Within ωB97M-V//r2SCAN+rVV10, the etch step (*O)2SiF2 + HF(g) + H2O(g) → (*O)SiF3 + *OH + H2O(g) (HF breaking the Si-O back bond, with H2O as the proton's relay; once the site has reacted with 1 HF) on OH-covered SiO2 (101) surface (α-cristobalite model) with 4.9 (Si-O)3Si-OH groups per nm² (A = 1.63 nm² per surface cell) (remark: r2SCAN+rVV10 missed its lab check on barriers; the saddle may be that of another motion) is found to have a transition state energy with respect to the separated reactants of -0.33 eV and an activation energy of the reverse reaction, measured from the adsorbed products of 0.60 eV.